Simulation summary

1. NaMg7Hg23BS32 [Cm, monoclinic]: HSEsol formation enthalpy -0.56 eV per atom